Simulation summary

Q: What does r2SCAN meta-GGA give for La7 P12 Pd17 (C2/m, no. 12)?
A: The states at the Fermi level is 0.47 per eV per atom.

Q: What does r²SCAN+rVV10 give for alpha-Ce(SO<sub>4</sub>)<sub>2</sub>·4H<sub>2</sub>O?
A: The electrons per atom (filled shells, Ce 5d) is 1.4, the band centre from the valence band top (filled shells, Ce 5d) is -4.27 eV, the electrons per atom (filled shells, Ce 4f) is 0.8, the band centre from the valence band top (filled shells, Ce 4f) is -1.70 eV, the electrons per atom (filled shells, H 1s) is 0.4 and the band centre from the valence band top (filled shells, H 1s) is -6.70 eV.